[transition-state theory on rev-vdW-DF2//r²SCAN+rVV10] H-terminated Si(110) (one H per surface Si atom), etch step (*Si)(*SiH)2SiH + HF(g) → (*Si)(*SiH)SiHF + *SiH2 (HF breaking the Si-Si chain bond), 1.25 nm² cell (remark: r2SCAN+rVV10 missed its lab check on barriers): log₁₀ of the barrier-crossing rate (s⁻¹ per free site) from the gas phase at 25 °C and 1 Torr = -23.1, log₁₀ of the barrier-crossing rate (s⁻¹ per free site) from the gas phase at 250 °C and 1 Torr = -11.7, log₁₀ of the barrier-crossing rate (s⁻¹ per free site) from the gas phase at 600 °C and 1 Torr = -5.5, log base 10 of the per-second reaction rate constant of the adsorbed species at 25 °C = -16.3
[rev-vdW-DF2 on r²SCAN+rVV10 geometries] one Mn atom on free-standing graphene with a divacancy whose 4 rim atoms each carry one H (remark: not checked against measurements; assumes that the spin changes freely): through-plane migration barrier across the sheet from the deepest site = 0.41 eV